At the LAK on r²SCAN geometries level, an H atom (neighbours In at 1.68 Å (which has 3 O); nearest O at 2.53 and 2.63 Å) at interstitial H (charge -1; as H on metal; nearest metals In at 1.7 Å, Ga at 2.7 Å, In at 2.8 Å, Ga at 2.8 Å and Ga at 3.4 Å) in amorphous In-Ga oxide (In:Ga = 1:1) (remark: such values missed their lab check, which had only other elements; a learned potential made the glass; usually not the lowest form at this charge) shows a quadrupole coupling C_Q of ²H of 0.080 MHz and a field-gradient asymmetry η of 0.01.